Calculated properties

## In5As2Sb3(11-20) slab (R-3m), 6.1 Å thin film
HSE06 results
remark: doubtful: it includes the strain energy of another functional's geometry
surface formation energy: 0.42 J/m^2

## Zr2GaC(11-20) slab (R-3m), 4.9 Å thin film
r2SCAN results
avg. NN distance rNN: 2.368 angstrom
film thickness t from the outermost nuclear positions: 3.175 angstrom
minimum distance between any two atoms: 2.175 angstrom

## HfRuGa5 (P4/mmm)
r2SCAN results
N(E) within ~0.4 eV of EF: 0.335 states/eV per atom

## NbWSnS6 (Cm)
vdW-DF3-opt2 results
N(E) within ~0.2 eV of EF: 0.385 states/eV per atom

## SrZnBiF (P4/nmm), substitutional selenium on the bismuth site (Se_{Bi}), 1 out of 8
HSE06 results
remark: doubtful: it includes the strain energy of another functional's geometry
substitutional energy: -0.68 eV

## NbWMn4 (P-3m1)
PBEsol results
lowest zone-center optical phonon frequency (negative if imaginary): 91.12 cm^-1

## SrBiSe2F, Ge substituting for Bi in a sheet, 1 in 4
optPBE-vdW results
remark: doubtful
net μ_spin per cell: 0.122 μ_B
highest spin magnetic moment among all atomic sites: 0.026 μ_B

## SrScPd2Al (I-4m2)
r2SCAN results
mean atomic volume: 21.8 A^3/atom